Calculated properties

With HISS, we obtain for a regular Si-Si bond with added 2 F near the interface of SiO2 on Si(001) (model 2) (1.9 Å into the Si from interface 1) (remark: one site in one model; one charge is only metastable; the defect moves or rebonds away from this site; the same calculation in HSE06 missed its lab check) a transition level above valence band of Si (+1/0) of -2.93 eV.
With TASK, we obtain for a Si dangling bond (backed by three Si, a centre of the Pb family) with added S near the interface of Si4O5N2 on Si(001) (0.9 Å into the Si from interface 1) (remark: one site in one model; a metastable level in HSE06; a lower structure may be missing; the passivant also bonds to other atoms; a nearby site is lower; a lower state of another sort isn't counted; the same calculation in HSE06 missed its lab check) a transition level above valence band of Si (0/-1) of 0.14 eV.
Calculations on H-decorated N_Si near the (001) Si–Al2O3 interface (3.5 Å into the Si from interface 1, the upper (001) face of Si against Al2O3) with HISS (remark: one site in one model; one charge is only metastable; the passivant doesn't stay bonded at the defect; the same calculation in HSE06 missed its lab check) yield a transition level above valence band of Si (+1/0) of -0.22 eV, a transition level above valence band of Si (0/-1) of 1.89 eV and a transition level above valence band of Si (0/-2) of 1.67 eV.
Calculations on a Si dangling bond (backed by three Si) near the interface of Al-doped HfO2/SiO2 on Si(001) (0.7 Å into the Si from interface 4, the lower (001) face of Si against SiO2) with r2SCAN (remark: one site in one model; one charge is only metastable; the same calculation in HSE06 failed its lab check) yield a transition level above valence band of Si (+1/0) of -0.15 eV.
With TASK, we obtain for a Si_3≡Si• defect near the interface of the ZrO2/SiO2/Si(001) stack (0.7 Å into the Si from interface 4, the lower (001) face of Si against SiO2) (remark: one site in one model; one charge is only metastable; the same calculation in HSE06 failed its lab check) a transition level above valence band of Si (+1/0) of -0.30 eV.
With TASK, we obtain for an O vacancy complexed with added hydrogen near the interface of a HfO2 film with its Si(001) substrate (0.3 Å into the amorphous HfO2 from interface 1, the upper (001) face of Si against HfO2) (remark: one site in one model; one charge is only metastable; the passivant doesn't stay bonded at the defect; its depth differs with its charge; the same calculation in HSE06 missed its lab check) a transition level above valence band of Si (+1/0) of 1.46 eV.
Calculations on interstitial H near the Si3N4/Si(001) interface (0.5 Å into the Si from interface 1, bonded to 1 N at charge +1, bonded to 1 Si at charge -1) with r2SCAN (remark: one site in one model; a metastable level in HSE06; the H stays a proton, with its electrons on the stack's own atoms; its depth differs with its charge; the same calculation in HSE06 missed its lab check) yield a transition level above valence band of Si (0/-1) of 0.32 eV.